{"compound": "LuSbO4", "space_group": "C2/m, #12", "method": "optB88-vdW", "remark": "doubtful: it includes the strain energy of another functional's geometry", "formation enthalpy [eV per atom]": -2.49}
{"compound": "LiRbTeF6", "space_group": "P312, #149", "method": "PBEsol+D3", "calculated band-gap energy [eV]": 3.86}
{"compound": "ordered GaAs0.2Sb0.8", "space_group": "R3m, #160", "method": "HSE06", "formation enthalpy [eV per atom]": -0.27}
{"compound": "intermetallic In5Zn", "space_group": "Cmmm, #65", "method": "HSE06", "calculated band-gap energy [eV]": 0.00}